1. orthorhombic Sn3Se5 [Pnma, No. 62]: r²SCAN+rVV10 heat of formation -0.41 eV per atom
2. cubic CoMn22B6 [Fm-3m, No. 225]: r2SCAN heat of formation -0.16 eV per atom
3. Mn6RuSn [P4/m]: r2SCAN heat of formation -0.08 eV per atom
4. cubic YGe3N5 [P213, No. 198]: r2SCAN heat of formation -0.42 eV per atom
5. monoclinic CoNiLi2O4 [C2/c, No. 15]: r²SCAN+U heat of formation -1.60 eV per atom
6. HfMoMnCo3Zn2 [Pmm2]: r2SCAN heat of formation -0.07 eV per atom
7. orthorhombic RuCo3Sr4O12 [Pnnm, No. 58]: r²SCAN+U heat of formation -2.01 eV per atom
8. tetragonal Ni17Ge4Se4 [P4mm, No. 99]: r²SCAN+rVV10 heat of formation -0.28 eV per atom
9. orthorhombic Be2Cd3O5 [Pca21, No. 29]: r2SCAN heat of formation -1.91 eV per atom
10. orthorhombic Cu2AgAsS4 [Pmn21, No. 31]: r2SCAN heat of formation -0.24 eV per atom
11. CaBe5P4 [P63mc]: r2SCAN heat of formation -0.55 eV per atom
12. NbCo [R-3m]: r2SCAN heat of formation -0.07 eV per atom
13. trigonal GaHgAsPo [P3m1, No. 156]: r2SCAN heat of formation -0.10 eV per atom
14. Nb3Si [Pnma], no spin: r2SCAN heat of formation -0.50 eV per atom
15. monoclinic W3Fe4MnO16 [C2, No. 5]: r²SCAN+U heat of formation -1.98 eV per atom
16. tetragonal Hf3GeO8 [I-42m, No. 121]: r2SCAN heat of formation -3.30 eV per atom
17. tetragonal PtSr3N2S2 [P4/mmm, No. 123]: r2SCAN heat of formation -1.32 eV per atom
18. tetragonal VZr2Si [P4/n, No. 85]: r2SCAN heat of formation -0.57 eV per atom
19. orthorhombic Ta2Zr2CoN6 [Pmmn, No. 59]: r2SCAN heat of formation -1.34 eV per atom
20. monoclinic Al3LaTe6 [C2/c, No. 15]: r²SCAN+rVV10 heat of formation -0.86 eV per atom
21. triclinic As16O41 [P1, No. 1]: r2SCAN heat of formation -1.14 eV per atom
22. tetragonal Zn5CN2 [I-4m2, No. 119]: r²SCAN+rVV10 heat of formation 0.25 eV per atom
23. triclinic VGaFe2O6 [P1, No. 1]: r²SCAN+U heat of formation -2.00 eV per atom
24. trigonal TiGe2N4 [P-3m1, No. 164]: r2SCAN heat of formation -0.62 eV per atom
25. FeAl2Ge [Pmma]: r2SCAN heat of formation -0.15 eV per atom
26. hexagonal Pt9Si [P-62m, No. 189]: r2SCAN heat of formation -0.14 eV per atom
27. tetragonal Os5Ba3O15 [P4/mbm, No. 127]: r2SCAN heat of formation -1.73 eV per atom
28. triclinic VTe2 (vanadium ditelluride) [P-1, No. 2]: r²SCAN+rVV10 heat of formation -0.38 eV per atom
29. monoclinic GaBa2Se3 [P21/m, No. 11]: r2SCAN heat of formation -1.81 eV per atom
30. triclinic W5SrGe3 [P-1, No. 2]: r2SCAN heat of formation -0.12 eV per atom
31. FeCuAlGe [F-43m]: PBEsol heat of formation -0.01 eV per atom
32. orthorhombic PtCu2Si [Pnma, No. 62]: r2SCAN heat of formation -0.19 eV per atom